[r2SCAN] barium scandium indium oxide Ba2ScInO5 in Ima2: theoretical density = 5.66 g/cm3, formation energy with respect to competing phases = 25 meV atom⁻¹, E_coh per atom = 5.60 eV atom⁻¹
[r2SCAN] La3Ta2N6 in C2/m: theoretical density = 8.49 g/cm3, formation energy with respect to competing phases = 439 meV atom⁻¹, E_coh per atom = 6.33 eV atom⁻¹, N(E_F) = 0.18 per eV per atom
[PBE] cesium calcium bismuth fluoride CsCaBiF6 in P21/m: theoretical density = 5.14 g/cm3, formation energy with respect to competing phases = 44 meV atom⁻¹, E_coh per atom = 4.32 eV atom⁻¹
[r2SCAN+rVV10] potassium thallium indium chloride KTl2InCl4 in I4/mmm: theoretical density = 5.44 g/cm3, formation energy with respect to competing phases = 40 meV atom⁻¹, E_coh per atom = 3.10 eV atom⁻¹
[PBEsol] RbBiRh2O6 in R-3: theoretical density = 5.70 g/cm3
[r2SCAN] SmPt2Si2 in P4/nmm: theoretical density = 11.33 g/cm3, formation energy with respect to competing phases = -85 meV atom⁻¹, N(E_F) = 0.45 per eV per atom
[r2SCAN] Rb2CF6 in I-42m: theoretical density = 2.95 g/cm3, E_coh per atom = 3.95 eV atom⁻¹
[r2SCAN+rVV10] Cs2SeS in Imm2: theoretical density = 3.52 g/cm3, formation energy with respect to competing phases = 38 meV atom⁻¹, E_coh per atom = 2.95 eV atom⁻¹
[r2SCAN] intermetallic Sc2Zr3IrPt2 in Ama2: theoretical density = 10.04 g/cm3, formation energy with respect to competing phases = 51 meV atom⁻¹, E_coh per atom = 6.39 eV atom⁻¹, N(E_F) = 0.84 per eV per atom
[r2SCAN] actinium copper silicide Ac2CuSi2 in Cmcm: theoretical density = 7.49 g/cm3, E_coh per atom = 4.67 eV atom⁻¹, N(E_F) = 0.538 per eV per atom
[r2SCAN+rVV10] LaGeTe in I4/mmm: theoretical density = 6.62 g/cm3, formation energy with respect to competing phases = 208 meV atom⁻¹, E_coh per atom = 4.70 eV atom⁻¹, N(E_F) = 0.71 per eV per atom
[r2SCAN] TlPbLaF6 in P-6: theoretical density = 7.53 g/cm3, E_coh per atom = 4.83 eV atom⁻¹
[r2SCAN+rVV10] CuBa2O2At in Pmmn: theoretical density = 5.36 g/cm3, formation energy with respect to competing phases = 27 meV atom⁻¹
[r2SCAN+rVV10] Ca2PCl in I41/amd: theoretical density = 2.47 g/cm3, formation energy with respect to competing phases = -32 meV atom⁻¹, E_coh per atom = 4.30 eV atom⁻¹
[r2SCAN] LiBa2LuSi2 in P-4m2: theoretical density = 4.87 g/cm3, formation energy with respect to competing phases = 6 meV atom⁻¹, E_coh per atom = 3.75 eV atom⁻¹, N(E_F) = 0.03 per eV per atom
[r2SCAN] Ga2SnTe4 in I-4: theoretical density = 5.34 g/cm3, formation energy with respect to competing phases = 83 meV atom⁻¹, E_coh per atom = 2.86 eV atom⁻¹